Simulation summary

## IrBiSb (P2₁/c, monoclinic)
PET-OMat-S (machine-learned potential) results
bulk elastic modulus: 103 GPa

## BeOsSi (I4mm, tetragonal)
HSE06 results
remark: doubtful: it includes the strain energy of another functional's geometry
E_f: -0.64 eV per atom

## Mg₂LaY₂ (Cmcm, orthorhombic), (001)-oriented surface, 11.0 Å film
PBEsol results
density of states within about 0.2 eV of the Fermi energy: 1.278 states/eV per atom

## InAlGa₂P₃Sb (Pm, monoclinic)
MACE-MPA-0+D3(BJ) (machine-learned potential) results
Hill-averaged shear modulus GH: 31.93 GPa
VRH Young's modulus: 83.87 GPa
Γ-point frequency of the computational cell's topmost phonon branch: 392.4 cm-1
alloy formation enthalpy from the Pm parent compounds InGa₃P₃Sb and InAl₃P₃Sb: -7.713 meV atom⁻¹
Poisson's ratio (Voigt–Reuss–Hill average): 0.313
Vickers hardness HV from an empirical formula: 4.821 GPa

## Ru₂Al₃ (I4/mmm, tetragonal), sodium at the ruthenium position (NaRu), 1 in 10
HSE06 results
remark: doubtful: it includes the strain energy of another functional's geometry
energy of substitution: 4.11 eV

## Au₄In₃Sb₃ (P3m1, trigonal)
MACE-MPA-0 (machine-learned potential) results
mean atomic volume: 25.1 Å³/atom

## Co2Pt6Ni (Fmmm), neutral Pt vacancy (next to 3 Co, 1 Ni and 8 Pt), 27-atom cell
PBEsol results
density of states within about 0.4 eV of the Fermi energy: 1.195 states/eV per atom
spin polarization near the Fermi level: -36.92 %
total magnetization of the cell: 20.37 μ_B
maximum site-projected spin moment: 2.103 μ_B

## MgSnSi₂O₆, neutral magnesium-on-silicon antisite defect (MgSi) in a sheet, 30-atom cell
HSEsol results
theoretical width of the largest electronic gap close to EF: 3.791 eV
theoretical HOMO-LUMO energy gap ΔEHL: 0.084 eV
total magnetization of the cell: 2 μ_B
maximum site-projected spin moment: 0.218 μ_B

## δ-titanium hydride, (111)-oriented surface, 15.2 Å film
PBEsol results
work function: 4.26 eV

## Hf₃ZrAu₄In₂ (Amm2, orthorhombic)
r2SCAN results
ρ_calc: 13.65 g/cm3
average nearest-neighbor distance: 2.813 angstrom
lattice parameter a: 7.010 angstrom
length of lattice vector b: 10.64 angstrom
cell length c: 10.72 angstrom
mean nearest-neighbour (NN) distance of hafnium for a coordination number of 14: 3.182 angstrom

## Hf₂Mo₂C₃ (C2/m, monoclinic)
PET-OMat-S (machine-learned potential) results
softest optical mode frequency at q = 0 (negative if unstable): 134.7 cm-1

## BaMg₂Au (R3m, rhombohedral)
PET-OMAD-S (machine-learned potential) results
bulk elastic modulus: 29 GPa

## NiAu₄Zn₃ (P4/mmm, tetragonal), (110)-oriented surface, 6.6 Å film
r2SCAN results
work function: 4.82 eV

## VFe₂Pd₂Pt₄ (Cm, monoclinic)
r2SCAN results
remark: doubtful
E_f: -0.38 eV per atom

## Mo2Ir3Co3 (Pm)
r2SCAN results
density of states within about 0.4 eV of the Fermi energy: 0.580 states/eV per atom
spin polarization near the Fermi level: 5.08 %
maximum site-projected spin moment: 1.437 μ_B

## MnCoGe (Pnma, orthorhombic)
PBEsol+DMFT results
largest long-lived d-shell local moment in the paramagnetic state: 3.254 μ_B
largest instantaneous d-electron local moment: 3.465 μ_B